Simulation summary

Q: What does vdW-DF-cx give for strontium oxide (SrO) (P63/mmc, hexagonal)?
A: The theoretical band gap is 2.69 eV.
Measurements on SrO (Fm-3m) find a band gap of 5.8 eV.

Q: What does vdW-DF3-opt1 give for Ba2YAgO4 (P4/mmm, tetragonal) (remark: without LO-TO splitting)?
A: The highest zone-center phonon frequency is 637 cm⁻¹.

Q: What does HSE06 hybrid DFT give for Pt2AgAu5 (I4/mmm, tetragonal)?
A: The volume is 16.9 Å³ per atom.

Q: What does BEEF-vdW give for Mo2STe3 (P-3m1, trigonal) (-1% biaxial strain in the (0001) plane) (remark: without LO-TO splitting)?
A: The highest zone-center phonon frequency is 391 cm⁻¹.

Q: What does GGA-PBEsol give for Rb3HCl2 (P-3m1)?
A: The bulk modulus is 14 GPa.

Task: estimate the PET-OMAD-S (machine-learned potential) result for ScCuHfS4 (Imma).
Answer: lowest optical phonon at the zone centre (negative if imaginary) 63.06 cm⁻¹, mean lattice thermal conductivity at 300 K 3.516 W/(m K) and mean lattice thermal conductivity at 300 K with a single isotope of each element 3.529 W/(m K)

Q: What does GGA-PBEsol give for Cs8AsPI2 (C2/m, monoclinic) (remark: doubtful: it relaxed to a cell whose proportions differ from the given one's by over 8%)?
A: The volume is 54.7 Å³ per atom.

Q: What does r2SCAN meta-GGA give for Na3Ta2NbO9 (Cmmm, orthorhombic)?
A: The mean electron effective mass is 0.44 electron masses.

Q: What does DFT-LDA give for Hg4Se3Te (R3m, rhombohedral) (+2.4% biaxial strain in the (11-20) plane) (remark: without LO-TO splitting)?
A: The highest zone-center phonon frequency is 173 cm⁻¹.

Q: What does HSE06 hybrid DFT give for InGa2Al3Sb6 (P3m1, trigonal)?
A: The theoretical smallest direct gap is 0.622 eV and the hole mass (harmonic mean over directions) is 0.178 m_e.

Q: What does DFT-LDA give for In3Ga3Sb2As4 (Cm, monoclinic) (remark: doubtful: it includes the strain energy of another functional's geometry)?
A: The formation energy is -0.16 eV per atom.

Task: estimate the GGA-PBEsol result for TiIrCoAl (F-43m) (at 4 GPa) (remark: without LO-TO splitting).
Answer: highest zone-center phonon frequency 341 cm⁻¹

Task: estimate the r2SCAN+rVV10 result for CdGe3I8 (R-3m, rhombohedral).
Answer: mean electron effective mass 0.34 electron masses

Task: estimate the PBEsol+DMFT result for Cr2FeAl (Pmmm) (+1.2% biaxial strain in the (001) plane).
Answer: largest lasting moment of a d shell in the paramagnet 0.613 μB, largest instantaneous moment of a d shell 2.091 μB and mass enhancement of the quasiparticles 1.653

Task: estimate the PET-OMat-S (machine-learned potential) result for Mg3Zn4Se7 (R3m).
Answer: volume 25.0 Å³ per atom

Q: What does r2SCAN meta-GGA give for ST12 germanium?
A: The theoretical smallest direct gap is 0.720 eV.